DFT results

PBE0-D3(BJ)//ωB97X-D3(BJ) gives gaseous SCl (name: sulfur monochloride) (remark: this method's mean absolute error is over its lab check's limit) an adiabatic electron affinity of 2.36 eV.
rev-vdW-DF2 predicts that cyclo[C(CCH$_2$)CHCHCHCH]* to cyclo[C(CCH$_2$)CCHCHCH]* + H* over Ru/Si-terminated CsCl-type RuSi(110) (remark: this method missed its lab check; the barrier may be too low, as DFT didn't follow the whole path) has an activation energy from the adsorbed reactant of 0.93 eV and an apparent activation energy relative to the gas-phase reactant of -1.66 eV.
RPBE gives diffusion of the interstitial C along the (211) twin boundary in θ-CuAl2 (remark: not checked against measurements) a segregation energy of the defect from the CuAl$_2$ lattice interior (negative = trapped at the boundary) of -0.14 eV.
ωB97M-V//PBE0-D3(BJ) gives the gas-phase reaction MoH6 + H2O → MoH5(OH) + H2 (remark: not checked against measurements) a reaction enthalpy at 298 K of -154.0 kJ/mol, a Gibbs free energy of reaction at 298 K and 1 bar of -151 kJ/mol, a Gibbs free energy of reaction at 500 K and 1 bar of -149 kJ/mol and a Gibbs free energy of reaction at 700 K and 1 bar of -148 kJ/mol.